monoclinic AgPtAuO2 [C2/m] was studied in r2SCAN, where its formation energy equals -0.36 eV/atom.
rhombohedral Mn6MoO12 [R-3] was studied in r2SCAN, where its formation energy equals -2.02 eV/atom.
Within r2SCAN, cubic Mn3IrSn [P213] is found to have a formation energy of -0.19 eV/atom.
triclinic MgPtMoO6 [P-1] was studied in r2SCAN, where its formation energy equals -1.75 eV/atom.
Within r2SCAN, monoclinic MnGa2Si3 [P2] is found to have a formation energy of 0.02 eV/atom.
Within r2SCAN, orthorhombic SrHfPtAu2 [Pnma] is found to have a formation energy of -0.77 eV/atom.
monoclinic Tm2GeTe4 [C2/m] was studied in r²SCAN+rVV10, where its formation energy equals -1.13 eV/atom.
Within r²SCAN+rVV10, trigonal CaFe2S4 [P-3m1] is found to have a formation energy of -0.94 eV/atom.
tetragonal CsMn4AsS3 [P42/m] was studied in HSE06, where its formation energy equals -1.01 eV/atom.
monoclinic WNiRu [P21/m] was studied in r2SCAN, where its formation energy equals 0.02 eV/atom.
tetragonal Mn9Ga4Al3 [P4/mmm] was studied in r2SCAN, where its formation energy equals -0.24 eV/atom.
cubic HfZn [Pm-3m] (non-spin-polarized) was studied in r2SCAN, where its formation energy equals -0.23 eV/atom.